orthorhombic Li$_{2}$GeSeS$_{2}$ (Cmc2$_{1}$, No. 36) | r²SCAN+rVV10 | formation energy: -0.99 eV per atom
tetragonal ordered Mg$_{0.4}$Hg$_{0.4}$Zn$_{0.2}$ (P4/m, No. 83) | r2SCAN meta-GGA | formation energy: -0.11 eV per atom